r²SCAN run on Sc₇In₃N₂ (#65) (remark: without LO-TO splitting) finished: highest Γ-point phonon frequency = 487 1/cm
r2SCAN+U run on ScIn₂VO₆ (#146) finished: high-frequency edge of the phonon DOS = 664 1/cm, highest LO phonon frequency at Γ = 654 1/cm, phonon band centre = 341 1/cm, Debye temperature θ_D from the average phonon frequency = 654 K, maximum phonon gap = 35 1/cm, E_ZPE = 63.4 meV/atom